## Ba2MnTaO6 in I4/mmm, evaluated at temperature T = 300 K
r²SCAN+U results
median free path (heat carriers): 28 nm
median speed (heat carriers): 3.0 km/s
median lifetime (heat carriers): 10 ps